DFT (PBE) predicts that tetragonal Ga2Nb3 in P4/mbm has an electronic DOS in a window of about ±0.2 eV centered on the Fermi energy of 0.410 states/eV per atom.